Simulation summary

Q: What does r2SCAN on r2SCAN+rVV10 geometries give for a C atom (in C2H4O; bonded to H, O and C, and to O of the surface) of reacted MeCHO (inserted into a surface Si-O bond) on amorphous SiO₂ surface with F at an areal density of 4.1 atoms/nm² (coverage 0.69 × 10¹⁴ cm⁻²) (remark: one small patch, and a learned potential made the glass; the surface is metastable, as it has a lower form; other products may be lower)?
A: The ground-state Bader charge of C is 1.02 e, the QTAIM charge of C in the presence of the core hole, including the hole's charge is -0.03 e and the increase in the adsorbate's Bader electron population with the core hole (an overestimate of the charge transfer) is 0.63.